First-principles data

Q: What does PBE give for a (0 0 1)-oriented surface of ullmannite-type PdSbS [P2_13, No. 198] (9.4 Å film)?
A: The density of states within about 0.2 eV of the Fermi energy is 0.441 states/eV per atom.